We ran r2SCAN on an H interstitial defect near the Al2O3–GaN(0001) interface (a-Al2O3/GaN(000-1) (N face) interface 2, 4.6 Å into the a-Al2O3, 1 O bonded at q = +1, 1 Al bonded at q = -1) (remark: one site in one model; one charge is only metastable; its depth differs with its charge; the same calculation in HSE06 missed its lab check) and found that its transition level above valence band of GaN (+1/0) is 3.79 eV. We ran HISS on a near-interface N dangling bond back-bonded to three Ga for SiO2 on polar GaN faces (1.0 Å into the GaN from interface 2, the N face, (000-1), of GaN against SiO2) (remark: one site in one model; the same calculation in HSE06 failed its lab check on Si and SiC) and found that its transition level above valence band of GaN (0/-1) is 2.10 eV.